Simulation summary

* (110)-oriented Ta3W4Mo surface [P4/mmm, no. 123], 6.8 Å film: r2SCAN+SOC (remark: doubtful: it includes the strain energy of another functional's geometry) surface energy per unit area 3.31 J m⁻²
* (11-20)-oriented HNiOCl surface [P6_3mc, no. 186], 6.6 Å film: HISS (remark: doubtful: it includes the strain energy of another functional's geometry) surface energy per unit area 0.39 J m⁻²
* (11-20)-oriented ScCuOS surface [R-3m, no. 166], 5.4 Å film: DFT-PBEsol surface energy per unit area 0.97 J m⁻²
* (100)-oriented VGeSb surface [P4/nmm, no. 129], 3.6 Å film: HSEsol (remark: doubtful: it includes the strain energy of another functional's geometry) surface energy per unit area 1.05 J m⁻²
* (110)-oriented Ta2Se3 surface [P2_1/m, no. 11], 8.9 Å film: DFT (r2SCAN) surface energy per unit area 1.17 J m⁻²
* (10-10)-oriented Ti3Co2Au3 surface [P-62m, no. 189], 5.9 Å film: PET-OMat-S (machine-learned potential) surface energy per unit area 2.08 J m⁻²
* IrZn2Ge [P63/mmc], (0001) surface, 12.3 Å film: MACE-MPA-0 (machine-learned potential) surface energy per unit area 1.05 J m⁻²
* MnCO3 [P2/c], (001) surface, 11.6 Å film: hybrid DFT (HSE06) (remark: not the ground state) surface energy per unit area 0.41 J m⁻²
* (100)-oriented CaZn3Ga surface [I4mm, no. 107], 6.3 Å film: DFT-PBEsol surface energy per unit area 1.07 J m⁻²
* (100)-oriented high-pressure uranyl oxide surface, 13.0 Å film: SevenNet-l3i5 (machine-learned potential) surface energy per unit area 0.59 J m⁻²
* TiIrPt [P63/mmc], (11-20) surface, 8.7 Å film: hybrid DFT (HSE06) (remark: doubtful: it includes the strain energy of another functional's geometry) surface energy per unit area 2.08 J m⁻²
* (001)-oriented Ag4SnSe5 surface [I4/m, no. 87], 5.5 Å film: DFT (r2SCAN) surface energy per unit area 0.30 J m⁻²
* BaLa2Co [R3m], (11-20) surface, 4.1 Å film: DFT-PBEsol surface energy per unit area 0.53 J m⁻²
* (001)-oriented AuAgSn2 surface [P2_1/m, no. 11], 21.1 Å film: PET-MAD-S 1.6 (machine-learned potential) surface energy per unit area 0.50 J m⁻²
* (100)-oriented LaPt2Ge surface [Pnma, no. 62], 11.4 Å film: r2SCAN+SOC (remark: doubtful: it includes the strain energy of another functional's geometry) surface energy per unit area 1.41 J m⁻²
* (0001)-oriented tin sesquiselenide surface [R-3c, no. 167], 6.5 Å film: DFT-PBEsol surface energy per unit area 0.15 J m⁻²
* (100)-oriented sodium zinc arsenate surface [I-4, no. 82], 7.7 Å film: DFT (r2SCAN) surface energy per unit area 0.70 J m⁻²
* W4Mo [I4/m], (100) surface, 10.6 Å film: PET-OMAD-S (machine-learned potential) surface energy per unit area 3.81 J m⁻²
* YRuCo2Ga4 [R-3m], (10-10) surface, 3.5 Å film: HSE12s (remark: doubtful: it includes the strain energy of another functional's geometry) surface energy per unit area 0.86 J m⁻²
* (101)-oriented ZrNi2Ge3 surface [I4/mmm, no. 139], 7.7 Å film: SOGGA (remark: doubtful: it includes the strain energy of another functional's geometry) surface energy per unit area 1.88 J m⁻²
* (100)-oriented NaMg2AlSe4 surface [I-42m, no. 121], 15.7 Å film: BLYP+D3 (remark: doubtful: it includes the strain energy of another functional's geometry) surface energy per unit area 0.91 J m⁻²
* (100)-oriented Cs2GeI4 surface [I4/mmm, no. 139], 11.6 Å film: DFT-PBEsol surface energy per unit area 0.13 J m⁻²
* (110)-oriented SnPtGe surface [F-43m, no. 216], 4.4 Å film: DFT-PBEsol surface energy per unit area 0.84 J m⁻²
* (010)-oriented Zn3S2Te surface [Imm2, no. 44], 11.9 Å film: r2SCAN+SOC surface energy per unit area 0.54 J m⁻²
* (11-20)-oriented SrMgAgZn surface [R3m, no. 160], 9.3 Å film: DFT-PBEsol surface energy per unit area 0.78 J m⁻²
* Zr4NiCu [I422], (100) surface, 9.8 Å film: hybrid DFT (HSE06) (remark: doubtful: it includes the strain energy of another functional's geometry) surface energy per unit area 1.86 J m⁻²
* (11-20)-oriented CaNbO3 surface [R3c, no. 161], 8.3 Å film: DFT (r2SCAN) surface energy per unit area 1.34 J m⁻²
* (100)-oriented LaSeCl surface [Pnma, no. 62], 11.3 Å film: HISS (remark: doubtful: it includes the strain energy of another functional's geometry) surface energy per unit area 0.72 J m⁻²
* (100)-oriented TaPd surface [P4/nmm, no. 129], 8.2 Å film: MS1 (remark: doubtful: it includes the strain energy of another functional's geometry) surface energy per unit area 2.65 J m⁻²
* (11-20)-oriented BaSrPt2Ga2 surface [P-3m1, no. 164], 4.4 Å film: hybrid DFT (HSE06) (remark: doubtful: it includes the strain energy of another functional's geometry) surface energy per unit area 0.66 J m⁻²
* Zr2RuGe2 [P4/mbm], (100) surface, 16.1 Å film: DFT-PBEsol surface energy per unit area 2.11 J m⁻²
* (110)-oriented AuCu surface [Pm-3m, no. 221], 4.3 Å film: DFT-PBEsol surface energy per unit area 1.28 J m⁻²